Simulation summary

- ZnMoO4 [P2/c]: r2SCAN+U+rVV10 modulus of elasticity in shear 47 GPa, Young's modulus 127 GPa